Computed values

We ran r2SCAN+rVV10 on NaCaLuH6 (P-6) (+0.8% biaxial strain in the (11-20) plane) (remark: doubtful) and found that its electron band mass is 1.05 m₀.
When CH7N7O4 (Pc) (at 2 GPa) is calculated with HSE06+D3(BJ), the electron band mass is 4.59 m₀.
When ZnSnO3 (R32) is calculated with PBEsol+D3(BJ), the electron band mass is 0.18 m₀.
We ran r2SCAN+D3(BJ) on SbAs5S3Se6 (Cm) and found that its electron band mass is 0.18 m₀.